First-principles data

The reaction Ni* + 2 F* + 2 Sn(acac)2(g) → Ni vacancy + Ni(acac)2(g) + 2 SnF(acac)(g) at a top Ni atom (originally bonded to 5 F) on (110) NiF2 surface (A = 1.20 nm² per surface cell) was studied in ωB97M-V//r²SCAN+rVV10 (remark: r2SCAN+rVV10 missed its lab check on which materials etch; another spin state is close in energy), where its energy change of the overall reaction per etched atom equals 3.73 eV.